Computed values

- zirconia, (100) thin film, t ≈ 7 Å, outermost O atoms replaced with Se: DFT-PBEsol electron affinity χ 5.3 eV
- potassium fluoride [Fm3̄m], (001) surface plane, 8.1 Å thick film: TPSS electron affinity χ 0.7 eV
- GeSb₂Se₂Te₂, 2D sheet: DFT-PBEsol (remark: doubtful) electron affinity χ 5.0 eV
- chalcopyrite CuInS2 [I-42d], (110) surface, 3.9 Å film: PBEsol+D3 electron affinity χ 4.1 eV; vs measured: CuInS2 (chalcopyrite, I-42d): electron affinity = 4.04 eV